Computed values

[r2SCAN-D4//ωB97X-D3(BJ)] gas-phase dissociative electron attachment e⁻ + W(CO)5(PMe3) → W(CO)4(PMe3)⁻ + CO (remark: not checked against measurements): thermochemical threshold energy at 0 K = 0.38 eV
[r2SCAN-D4//ωB97X-D3(BJ)] the gas-phase dissociative electron attachment e⁻ + TeMe(NHtBu) → Te(NHtBu) + CH3⁻ (remark: not checked against measurements): thermochemical threshold energy at 0 K = 2.05 eV
[B2GP-PLYP-D3(BJ)//ωB97X-D3(BJ)] gas-phase dissociative ionization e⁻ + GaCl2(iPr-amd) → GaCl(iPr-amd)⁺ + Cl + 2 e⁻, iPr-amd: N,N'-diisopropylacetamidinato (remark: not checked against measurements): thermochemical threshold energy at 0 K = 10.38 eV
[ωB97M-V//ωB97X-D3(BJ)] the gas-phase dissociative ionization e⁻ + ScCl2(NMe2) → ScCl2 + NMe2⁺ (rearranged) + 2 e⁻ (remark: not checked against measurements; unsure, as CCSD(T) disagrees): thermochemical threshold energy at 0 K = 9.57 eV
[CCSD(T)//ωB97X-D3(BJ)] the gas-phase dissociative ionization e⁻ + Mo(NtBu)F → MoF⁺ + NtBu + 2 e⁻ (remark: not checked against measurements; a large triples correction): thermochemical threshold energy at 0 K = 13.16 eV
[CCSD(T)//ωB97X-D3(BJ)] the gas-phase ion-pair formation e⁻ + GeCl2(PMe3) → GeCl(PMe3)⁺ + Cl⁻ + e⁻ (remark: not checked against measurements): thermochemical threshold energy at 0 K = 6.51 eV
[r2SCAN-D4//ωB97X-D3(BJ)] the gas-phase dissociative electron attachment e⁻ + CoH(cod) → Co(cod)⁻ + H, cod: 1,5-cyclooctadiene (remark: not checked against measurements; a ground state's spin is unsure): thermochemical threshold energy at 0 K = 2.32 eV
[B2GP-PLYP-D3(BJ)//ωB97X-D3(BJ)] gas-phase dissociative ionization e⁻ + LaH(OiPr)2 → LaH(OiPr) + OiPr⁺ (rearranged) + 2 e⁻ (remark: not checked against measurements): thermochemical threshold energy at 0 K = 10.48 eV
[PBE0-D3(BJ)//ωB97X-D3(BJ)] gas-phase dissociative ionization e⁻ + GaMe2(iPr-amd) → GaMe2⁺ + iPr-amd + 2 e⁻, iPr-amd: N,N'-diisopropylacetamidinato (remark: not checked against measurements): thermochemical threshold energy at 0 K = 10.08 eV
[r2SCAN-D4//ωB97X-D3(BJ)] gas-phase dissociative ionization e⁻ + Hf(NMe2)3(O2CH) → Hf(NMe2)2(O2CH) + NMe2⁺ (rearranged) + 2 e⁻ (remark: not checked against measurements): thermochemical threshold energy at 0 K = 9.96 eV
[PBE0-D3(BJ)//ωB97X-D3(BJ)] the gas-phase dissociative electron attachment e⁻ + Sc(NH2)(NEtMe)2 → Sc(NH2)(NEtMe) + NEtMe⁻ (remark: not checked against measurements): thermochemical threshold energy at 0 K = 3.07 eV
[CCSD(T)//ωB97X-D3(BJ)] reaction Hf(GeH3)Cl3(g) + e⁻ → Hf(GeH3)Cl2⁺(g) + Cl(g) + 2e⁻ (remark: not checked against measurements): thermochemical threshold energy at 0 K = 12.79 eV
[r2SCAN-D4//ωB97X-D3(BJ)] reaction TaCl4(NiPr2)(g) + e⁻ → TaCl3(NiPr2)⁺(g) + Cl(g) + 2e⁻ (remark: not checked against measurements): thermochemical threshold energy at 0 K = 9.85 eV
[ωB97M-V//ωB97X-D3(BJ)] the gas-phase dissociative electron attachment e⁻ + Cr(CO)5(CNMe) → Cr(CO)4(CNMe)⁻ + CO, CNMe: methyl isocyanide (remark: not checked against measurements; the double hybrid and the other functionals disagree): thermochemical threshold energy at 0 K = 0.27 eV
[ωB97M-V//ωB97X-D3(BJ)] the gas-phase dissociative ionization e⁻ + Co(vtms)(CO)2(NO) → Co(CO)2(NO)⁺ + SiMe3(vinyl) + 2 e⁻, vtms: vinyltrimethylsilane (remark: not checked against measurements; far from the other functionals; spin-contaminated): thermochemical threshold energy at 0 K = 8.31 eV
[B2GP-PLYP-D3(BJ)//ωB97X-D3(BJ)] gas-phase dissociative electron attachment e⁻ + Mg(OH)(Me-amd) → Mg(Me-amd)⁻ + OH, Me-amd: N,N'-dimethylacetamidinato (remark: not checked against measurements): thermochemical threshold energy at 0 K = 4.49 eV
[r2SCAN-D4//ωB97X-D3(BJ)] the gas-phase ion-pair formation e⁻ + YCl2(NEt2) → YCl(NEt2)⁺ (rearranged) + Cl⁻ + e⁻ (remark: not checked against measurements): thermochemical threshold energy at 0 K = 7.24 eV
[CCSD(T)//ωB97X-D3(BJ)] gas-phase ion-pair formation e⁻ + GeCl2(NEtMe) → GeCl(NEtMe)⁺ + Cl⁻ + e⁻ (remark: not checked against measurements): thermochemical threshold energy at 0 K = 6.80 eV
[B2GP-PLYP-D3(BJ)//ωB97X-D3(BJ)] gas-phase dissociative electron attachment e⁻ + AsMe2(OiPr) → AsMe2⁻ + OiPr (remark: not checked against measurements): thermochemical threshold energy at 0 K = 2.57 eV
[PBE0-D3(BJ)//ωB97X-D3(BJ)] gas-phase dissociative ionization e⁻ + La(NH2)(NMe2)2 → La(NH2)(NMe2)⁺ + NMe2 + 2 e⁻ (remark: not checked against measurements): thermochemical threshold energy at 0 K = 8.04 eV
[ωB97M-V//ωB97X-D3(BJ)] gas-phase dissociative electron attachment e⁻ + CoCp(SMe2) → Co(SMe2) + Cp⁻ (remark: not checked against measurements; a ground state's spin is unsure): thermochemical threshold energy at 0 K = 1.95 eV
[PBE0-D3(BJ)//ωB97X-D3(BJ)] the gas-phase dissociative ionization e⁻ + Hf(NMe2)3(OH) → Hf(NMe2)2(OH) + NMe2⁺ (rearranged) + 2 e⁻ (remark: not checked against measurements): thermochemical threshold energy at 0 K = 9.80 eV
[r2SCAN-D4//ωB97X-D3(BJ)] the gas-phase dissociative ionization e⁻ + ScCp2Br → ScCpBr⁺ + Cp + 2 e⁻ (remark: not checked against measurements): thermochemical threshold energy at 0 K = 10.08 eV
[CCSD(T)//ωB97X-D3(BJ)] reaction ZrF4(PH3)(g) + e⁻ → ZrF3(PH3)⁺(g) + F(g) + 2e⁻ (remark: not checked against measurements): thermochemical threshold energy at 0 K = 12.96 eV